DFT results

## Zr0.8Mg0.2O1.8 deposited on 4H-SiC
dielectric-dependent PBE0 results
remark: a learned potential made the glass
calculated insulator gap: 5.876 eV

## Y0.8Hf0.2O1.16N0.29 deposited on GaN
dielectric-dependent PBE0 results
remark: a learned potential made the glass
calculated insulator gap: 4.256 eV

## amorphous Al2Zr2O7 on monolayer WS2
dielectric-dependent PBE0 results
remark: a learned potential made the glass; this method failed its lab check
calculated insulator gap: 6.333 eV

## SnSrO3 deposited on GaN
dielectric-dependent PBE0 results
remark: a learned potential made the glass
calculated insulator gap: 4.253 eV

## Mg0.7P0.3O1.45 deposited on 4H-SiC
dielectric-dependent PBE0 results
remark: a learned potential made the glass
calculated insulator gap: 7.620 eV

## amorphous Hf0.7Si0.3O1.45N0.36 on GaN
dielectric-dependent PBE0 results
remark: a learned potential made the glass
calculated insulator gap: 5.268 eV

## Al0.8Nb0.2O1.7 deposited on GaN
dielectric-dependent PBE0 results
remark: a learned potential made the glass
calculated insulator gap: 6.671 eV

## P0.9Ti0.1O2.45 deposited on Ge7Sn
dielectric-dependent PBE0 results
remark: a learned potential made the glass; this method failed its lab check
calculated insulator gap: 7.476 eV